Compound, Space group, Case, Theory, Remark, Isotropic ³¹P hyperfine coupling constant [MHz], Dipolar ³¹P hyperfine coupling T (A∥ = A_iso + 2T) [MHz]
zinc-blende InP, F-43m, "N on P's site next to a vacancy of P, charge 0, spin 1/2, about C1 symmetry, nucleus: P with 4 In at 2.54 to 2.63 Å, 6.3 Å from the atom with the most spin", DD-PBE0 on HSE06 geometries, this charge is never the stable one; the isotropic part lacks core polarization, 58.0, 2.38